compound  space group  case  observed  method  remark  result
W₂MoN₃  Amm2  (001) in-plane biaxial strain of -1%  -  r2SCAN meta-GGA  -  N(E) within ~0.2 eV of EF 0.491 states/eV per atom; average of the two in-plane principal stresses (tension taken as positive) -8.451 GPa
FePd  R3̄m  -  FePd (CuAuI type, P4/mmm): ordered moment = 2.85 μB (for Fe)  DFT (PBEsol)  -  N(E) within ~0.2 eV of EF 0.830 states/eV per atom; average electron speed at the Fermi level 3.943 10⁵ m/s; spin polarization around the Fermi energy -66.84 %; largest atomic spin magnetic moment 2.845 Bohr magnetons; relative total energy (P3m1 phase taken as zero) -11.85 meV atom⁻¹
AuGa₂  Fm3̄m  -  -  rSCAN  -  N(E) within ~0.2 eV of EF 0.295 states/eV per atom
AuIn  P4/mmm  -  -  DFT (PBEsol)  -  N(E) within ~0.2 eV of EF 0.267 states/eV per atom; average electron speed at the Fermi level 13.24 10⁵ m/s
VTe₂  -  ultrathin sheet  -  DFT-LDA  doubtful  N(E) within ~0.2 eV of EF 0.768 states/eV per atom; spin polarization around the Fermi energy -18.50 %
ZrHfCN  Cm  -  -  DFT (PBE)  -  N(E) within ~0.2 eV of EF 0.241 states/eV per atom
Ag  Fm-3m  -  -  r2SCAN meta-GGA  -  N(E) within ~0.2 eV of EF 0.262 states/eV per atom; average electron speed at the Fermi level 14.64 10⁵ m/s
RbLaCuO3  Imm2  at 6 GPa  -  PW91  -  N(E) within ~0.2 eV of EF 0.160 states/eV per atom
CdZnO2  P4/mmm  -  -  vdW-DF-C09  -  N(E) within ~0.2 eV of EF 0.072 states/eV per atom
C54 TiGe2  Fddd  -  -  optB88-vdW  -  N(E) within ~0.2 eV of EF 0.379 states/eV per atom
W₆PtPd  P4/mmm  -  -  RPBE  -  N(E) within ~0.2 eV of EF 0.773 states/eV per atom
TiReS₃Se  P3m1  -  -  PBE+D3(BJ)  -  N(E) within ~0.2 eV of EF 0.641 states/eV per atom
PtV₂P₂Br₂  C2/m  -  -  DFT (PBE)  -  N(E) within ~0.2 eV of EF 0.528 states/eV per atom
RhPtCu₆  P6̄m2  (101̄0) in-plane biaxial strain of -2%  -  DFT (PBEsol)  -  N(E) within ~0.2 eV of EF 0.555 states/eV per atom
BiBa₂NbO₆  P4/mmm  -  -  DFT (PBE)  -  N(E) within ~0.2 eV of EF 0.123 states/eV per atom
purple plague (AuAl₂)  -  under an applied pressure of 20 GPa  -  DFT (PBE)  -  N(E) within ~0.2 eV of EF 0.284 states/eV per atom; average electron speed at the Fermi level 10.99 10⁵ m/s; Drude plasma energy ħω_p averaged over directions 7.881 eV; direction-averaged ρλ 9.511 10⁻¹⁶ Ω m²
A15 V3Si  Pm-3n  +3% biaxial strain in the (001) plane, other dimensions held  -  DFT (PBEsol)  -  N(E) within ~0.2 eV of EF 1.409 states/eV per atom; average of the two in-plane principal stresses (tension taken as positive) 11.88 GPa
Al₂B₃Sb₅  R3m  -  -  DFT (PBEsol)  -  N(E) within ~0.2 eV of EF 0.102 states/eV per atom
CsBiO₃  Pm3̄m  under uniaxial strain of -0.8% in the [001] direction  -  DFT (PBEsol)  doubtful  N(E) within ~0.2 eV of EF 0.599 states/eV per atom
TaNiH  Amm2  -  -  DFT (PBEsol)  -  N(E) within ~0.2 eV of EF 0.672 states/eV per atom; average electron speed at the Fermi level 4.373 10⁵ m/s
Ni₄GeSi₃  Pm  -  -  DFT (PBEsol)  -  N(E) within ~0.2 eV of EF 0.271 states/eV per atom
SnZnPF  P4/mmm  -  -  DFT (PBEsol)  -  N(E) within ~0.2 eV of EF 0.358 states/eV per atom; Hill shear modulus 26.24 GPa; Hill Young's modulus EH 69.96 GPa; elastic modulus C11 82.61 GPa; elastic modulus C12 56.43 GPa; elastic modulus C13 40.49 GPa
RuCo3Si4  R3  -  -  DFT (PBEsol)  -  N(E) within ~0.2 eV of EF 0.604 states/eV per atom; spin polarization around the Fermi energy -36.73 %; largest atomic spin magnetic moment 0.249 Bohr magnetons
SnSi3C2Ge2  Pmm2  +0.75% uniaxial strain along [010]  -  DFT-LDA  -  N(E) within ~0.2 eV of EF 0.227 states/eV per atom